Computed values

compound; space group; case; functional; remark; result
α-Na2UO4; -; +3% shear strain between [010] and [100]; DFT (LDA); -; calculated band gap 1.88 eV
monoclinic Mg2Ir2Ga3; C2/m; +2.4% biaxial strain in the (001) plane; DFT-r2SCAN; -; "lattice constant a 9.720 Å; lattice constant b 3.967 Å; lattice constant c 6.747 Å; density 8.827 g/cm³; mean distance to the nearest neighbour 2.587 Å; shortest distance from Mg to its first shell of neighbours 2.804 Å"
trigonal TiCo2As2; P-3m1; +1.5% uniaxial strain along [1-100], other dimensions held; MACE-MPA-0 (machine-learned potential); -; "energy relative to the unstrained cell 2.208 meV/atom; uniaxial stress, positive in tension 3.089 GPa"
trigonal Nb3Cr8Zn; P3m1; -; HISS; -; volume 13.1 Å³ per atom
trigonal Rh4NiCu; P3m1; -2.4% uniaxial strain along [0001]; DFT-PBEsol; -; "lattice constant a 2.670 Å; lattice constant c 12.37 Å; density 11.60 g/cm³; mean distance to the nearest neighbour 2.555 Å; shortest distance from Ni to its first shell of neighbours 2.509 Å; longest distance from Ni to its first shell of neighbours 2.670 Å"
rhombohedral HgCdSTe; R3m; -; optB88-vdW; -; lowest optical phonon at the zone centre (negative if imaginary) 17.82 cm⁻¹
rhombohedral RbNa2P; R3m; on the lattice of CsNa2P; DFT-r2SCAN; doubtful: the gap is so narrow that the bands may be crossed or inverted; calculated band gap 0.14 eV
tetragonal V5MoFe4; P4/mmm; -; rVV10; -; lowest optical phonon at the zone centre (negative if imaginary) 65.66 cm⁻¹
orthorhombic Zr3Ir2Cu; Cmmm; -; DFT-HSE06; -; density of states within about 0.2 eV of the Fermi level 0.382 states/eV per atom
monoclinic Ba2SiSSe3; P21/m; -; DFT-r2SCAN; doubtful; hole mass (harmonic mean over directions) 0.546 m_e
cubic CuSi2; Fm-3m; -; OFR2; -; volume 14.7 Å³ per atom
tetragonal Pb2Cd2SnS5; I4mm; -; DFT-r2SCAN; -; energy of formation -0.60 eV per atom
monoclinic Rb4ZnCdGeSn; Cm; on the lattice of Rb4ZnCdPbSn; mBJ; -; hole mass (harmonic mean over directions) 1.397 m_e
rhombohedral Ba3Be3As2PH3; R3; -; DFT-HSE06; -; "lattice constant a 7.057 Å; lattice constant c 14.93 Å; density 4.818 g/cm³; mean distance to the nearest neighbour 1.940 Å; shortest distance from H to its first shell of neighbours 1.452 Å; longest distance from H to its first shell of neighbours 1.452 Å"
trigonal Hf4ZrS9Te; P3m1; -; r²SCAN+D3(BJ); -; density of states within about 0.4 eV of the Fermi level 0.173 states/eV per atom
tetragonal Co5Al4Ge; P4/mmm; spins alternating (100) planes; DFT-PBEsol; -; "density of states within about 0.4 eV of the Fermi level 0.633 states/eV per atom; largest spin moment on one atom 0.008 μB; energy relative to the ferromagnetic start 7.24 meV per Co atom"